Crystal, Space group, Case, Theory, Remark, "E_f − E_f,min for N sites, Al-rich limit bounded by zero native defect formation energy [eV]", "E_f − E_f,min for N sites, Hf-rich limit bounded by zero native defect formation energy [eV]", "Formation energy above that of the most favorable N site, for chemical potentials at the middle of their allowed range [eV]"
HfAl3, "I4/mmm, No. 139", "(N_i + V_Al) complex, vacancy on the 4d Al site, in a hole beside the vacant site, D022 structure", RPBE, not checked against measurements, 1.81, 1.09, 1.45